With r²SCAN+rVV10, we obtain for a shorted capacitor of polar (Pca21) Hf0.5Zr0.5O2 (111) between Mo(111) electrodes (6 cation planes thick, ordered alloy, bcc Mo strained to fit the film, abrupt single-domain model, polarization counted from cubic fluorite, at the interface that the polarization points away from) (remark: not checked against measurements; the electrode is strained by up to 7.2%) an areal density of contacts from the film's O to the electrode's Mo of 15.5 per nm², a shortest length of contacts from the film's O to the electrode's Mo of 2.09 Å, a mean length of contacts from the film's O to the electrode's Mo of 2.23 Å, an areal density of contacts from the film's Hf to the electrode's Mo of 15.5 per nm², a shortest length of contacts from the film's Hf to the electrode's Mo of 2.93 Å and a mean length of contacts from the film's Hf to the electrode's Mo of 3.54 Å.